First-principles data

- F6H3N (R3, #146): BSE on r²SCAN linear dichroism of the N K edge 15.389 Mb, depth of the N K edge's first peak under the conduction band by the Bethe-Salpeter equation 9.6 eV
- Ag7O8 (Fm-3m): r2SCAN formation energy -0.10 eV per atom
- BiMgI2 (R-3m), no spin: rev-vdW-DF2 volume 36.1 Å³ per atom
- CuSeTl (Pnma, #62), temperature: 300: Boltzmann equation in PET-MAD, on a structure that the potential relaxed and DFT didn't share of the lattice thermal conductivity that is tunnelling between modes at 300 K by the Boltzmann equation in a learned potential 15 %, share of the heat-carrying phonons' scattering that is by four-phonon collisions at 300 K by the Boltzmann equation in a learned potential 16 %, free path beyond which half of the heat is carried at 300 K by the Boltzmann equation in a learned potential 3.0 nm
- AlRe3Th2 (P63/mmc, #194): r2SCAN density 14.68 g/cm³, energy above competing phases -35 meV/atom, cohesive energy 6.58 eV/atom, states at Fermi level 0.73 per eV per atom
- α-AlAsO4: r2SCAN formation energy -2.17 eV per atom [expt.: formation enthalpy = -1431.1 kJ/mol (298.15 K)]
- AgRhTi4 (P4/mmm, #123): r2SCAN volume 16.2 Å³ per atom
- Mg2PdO4 (Imma): r2SCAN volume 10.9 Å³ per atom
- HLiPd (P-6m2, #187): r²SCAN with the coupling to phonons Sommerfeld coefficient γ in r2SCAN 1.45 mJ/(mol K²)
- InAl3Sb4 (I-42m): r²SCAN+rVV10 net magnetic moment 0.00 μB per atom
- rhombohedral Ba2BiO6Sb: HSE06 electronic permittivity 4.64, lowest optical vibration at Γ 26 cm⁻¹, highest vibration at Γ, with the longitudinal shift 700 cm⁻¹
- Cl4Cs5N3 (P4/mmm, #123): r²SCAN+rVV10 volume 30.1 Å³ per atom
- BaCs2Na2Sb2 (R-3m, #166), element: Ba: r²SCAN+rVV10, harmonic root-mean-square displacement of Ba along one axis at 298 K by r2SCAN with dispersion forces 0.154 Å
- beta-F6Na2Th: r²SCAN+rVV10 formation energy -3.87 eV per atom
- CuNaTe (P4/nmm, #129), temperature: 600, doping: 20: r²SCAN's bands with HSE06's correction to the gap (with spin-orbit coupling) calculated band gap with spin-orbit coupling, negative for an overlap 1.58 eV
- Zr2CCl2 (P-3m1): r²SCAN, for the best-conducting or the mean polarisation energy of the lowest plasmon for the best-conducting or the mean polarisation 10.00 eV